{"compound": "dimer-reconstructed Si(100)-(2×1) surface with each dimer atom capped by one H", "system": "etch step (*Si)2(*SiH)SiH + NH3(g) → (*Si)(*SiH)SiH(NH2) + *SiH (NH3 breaking the Si-Si back bond), 1.18 nm² supercell", "method": "transition-state theory on RPBE//r2SCAN+rVV10", "remark": "r2SCAN+rVV10 missed its lab check on barriers; a higher saddle may lie on the way", "base-10 logarithm of the forward rate per unoccupied site in s⁻¹, from the gas at 1 Torr, 25 °C": -24.6, "base-10 logarithm of the forward rate per unoccupied site in s⁻¹, from the gas at 1 Torr, 250 °C": -13.1, "base-10 logarithm of the forward rate per unoccupied site in s⁻¹, from the gas at 1 Torr, 600 °C": -6.8}
{"compound": "geminal-silanol-terminated α-quartz SiO2(0001) (9.7 OH nm⁻²)", "system": "etch step (*O)2SiF2 + COF2(g) → (*O)SiF3 + *OCOF (COF2 breaking the Si-O back bond), cell area 1.44 nm²", "method": "transition-state theory on RPBE//r2SCAN+rVV10", "remark": "r2SCAN+rVV10 missed its lab check on barriers", "log10 of the forward rate per vacant site (s⁻¹) from the gas at a reactant partial pressure of 1 Torr and 25 °C": -60.3, "log10 of the forward rate per vacant site (s⁻¹) from the gas at a reactant partial pressure of 1 Torr and 250 °C": -34.6, "log10 of the forward rate per vacant site (s⁻¹) from the gas at a reactant partial pressure of 1 Torr and 600 °C": -20.8}